orthorhombic tridymite (silicon dioxide) [C2221], (110)-oriented surface, 4.4 Å thick / DFT-HSE06 / CBM depth below vacuum: 2.40 eV; vs measured: SiO2 (amorphous): electron affinity 0.9 eV (298 K)
In2Ga3As5 [C2] / DFT-PBE (remark: doubtful: it includes the strain energy of another functional's geometry) / E_form: -0.29 eV atom⁻¹
skippenite (Bi2Se2Te), atomically thin sheet, 1 monolayer / DFT-PBE / ionization potential: 5.90 eV
Sr2TiSnO6 [Fm-3m] / DFT-PBE / relative permittivity εr (electronic contribution, averaged over directions): 4.944
MgCdSSe [P3m1] / SevenNet-l3i5+D3(BJ) (machine-learned potential) / volume per atom: 25.4 A^3/atom
Sb2SeTe2, neutral missing Te atom (v_Te) in a sheet, 35-atom supercell / PBE+D3(BJ) / calculated widest gap in the density of states around EF: 0.396 eV / calculated highest occupied to lowest unoccupied eigenvalue gap: 0.396 eV
Al4P2AsSb [P-42m], neutral missing Al atom (v_Al), 32-atom supercell, elemental reference states / DFT-PBE / formation enthalpy: 3.36 eV
Cu2Cd5 [P63/mmc] / DFT-PBE / a: 8.349 angstrom / cell parameter along the c axis: 8.795 angstrom